1. Si(110), with one H on each top Si atom, after adsorbing 6.4 H per nm², removal of one surface atom as SiH3(g), 1.25 nm² cell: RPBE//r2SCAN+rVV10 (remark: not checked against measurements; a rebuilt layer, which a real surface needn't reach; an upper bound) minimum removal energy over the sites sampled, any ligands coming from the surface 2.80 eV
2. gas-phase EI fragmentation CoO(OH)2 + e⁻ → [Co(OH)2]⁺ + O + 2e⁻: PBE0-D3(BJ)//ωB97X-D3(BJ) (remark: not checked against measurements) thermodynamic energy threshold E_thr at 0 K 11.46 eV
3. HfO2 in the polar orthorhombic phase (space group Pca2_1, No. 29) with uncompensated V_O on 3.12% of O sites, (111) film at -2% biaxial strain, Hf32O62 cell: DFT-PBEsol (remark: not checked against measurements) direction-averaged clamped-strain static permittivity 21.4, out-of-plane static dielectric constant at fixed strain 22.8, mean optical dielectric constant 5.54, ε_aa(0) at fixed strain, a being the long axis 19.3, static dielectric constant along b at fixed strain 23.3, κ along the polar axis c (static, fixed strain) 21.6
4. bare Mo(110), 3-hexyne adsorbed, 1.12 nm² cell: rev-vdW-DF2//r2SCAN+rVV10 (remark: this method missed its lab check on desorption) adsorption energy for molecular (undissociated) adsorption, negative if favourable -4.14 eV
5. gas-phase dissociation VCl3(NMe2)⁺ → VCl2(NMe2)⁺ + Cl: ωB97M-V//ωB97X-D3(BJ) (remark: not checked against measurements; the double hybrid and the other functionals disagree; spin-contaminated) fragmentation energy at 0 K 2.78 eV
6. metathesis reaction TaBr5 + Si2H6 → TaHBr4 + SiH3SiH2Br in the gas phase: PBE0-D3(BJ)//ωB97X-D3(BJ) (remark: not checked against measurements) molar reaction enthalpy Δ_rH at T = 298 K 28.9 kJ/mol
7. STHs (O-O peroxide defect, q = +2) in a-In-Zn-O (In/Zn = 1/1), on atoms within a few Å of an O site at the top of the valence band, originally bonded to Zn at 1.97 Å, Zn at 2.05 Å, In at 2.15 Å, In at 2.19 Å, Fermi level at the conduction band minimum, against the perfect film: HSE06 (relaxed in HSE06) (remark: a learned potential made the glass; not checked against measurements, and a related check on crystals missed; one site in one model; includes a lasting rearrangement of the glass) energy of formation for charge state +2 2.08 eV
8. gaseous AsCl3, name: arsenic trichloride: ωB97M-V//ωB97X-D3(BJ) contribution of arsenic 4p atomic orbitals to the molecular orbital holding the excess electron in the relaxed anion 71 %, contribution of chlorine 3p atomic orbitals to the molecular orbital holding the excess electron in the relaxed anion 27 %, rms radius of the anion orbital holding the extra electron after geometry relaxation 1.9 angstrom
9. L21 Ni2ZrAl: r2SCAN + spin-orbit coupling (remark: not checked against measurements; the lattice has imaginary phonons at 295 K in one or more functionals) G/A (ballistic) across (001) 0.689 ×10¹⁵ S/m², G/A (ballistic) across (110) 0.771 ×10¹⁵ S/m², G/A (ballistic) across (111) 0.834 ×10¹⁵ S/m², orientation-averaged ballistic conductance per unit area 0.776 ×10¹⁵ S/m²
10. amorphous Ga2O3, Ga atom (neighbours O at 1.82, 1.87, 1.87 and 1.89 Å; nearest metal Ga at 2.82 Å; 2.04 Å from the defect) at an O vacancy (charge +1; the missing O was bonded to 3 Ga; nearest metals Ga at 1.9 Å, Ga at 2.0 Å, Ga at 2.2 Å, Ga at 3.1 Å and Ga at 3.3 Å): LAK on r2SCAN geometries (remark: a learned potential made the glass; this form is never the stable one in HSE06) s-projected atomic spin population (PAW sphere) 0.006 electrons, atomic p spin population (PAW sphere) 0.004 electrons, d-projected spin population within the atomic PAW sphere 0.006 electrons
11. low-cristobalite SiO2 (101) facet terminated by single silanols at 4.9/nm², C atom (in C6H18HfN3; bonded to 3 H and N; one of 2 alike) of the adsorbed product of the step O-Hf(NEtMe)3* + NH3 → O-Hf(NH2)(NEtMe)2* + HNEtMe (earlier: Hf(NEtMe)4 binds at O-H and loses NEtMe as HNEtMe), coverage 0.61 per nm²: PBEsol ΔSCF on r2SCAN+rVV10 geometries (remark: its lab check passed, but had no case like this; the product may have lower forms) C 1s binding energy (referenced to the vacuum level of the adsorbate-free surface, calibrated to one measured line) 290.73 eV
12. isolated neutral Cs–Tl diatomic system, lowest electronic state found, relative to the separate atoms: scalar-relativistic LDA (remark: not checked against measurements; lacks spin-orbit coupling, which matters here) interaction energy at a separation of 1.2 Å 159.9 eV, interaction energy at a separation of 1.3 Å 107.4 eV, interaction energy at a separation of 1.4 Å 73.34 eV, interaction energy at a separation of 1.5 Å 50.68 eV, interaction energy at a separation of 1.6 Å 35.32 eV, interaction energy at a separation of 1.8 Å 17.37 eV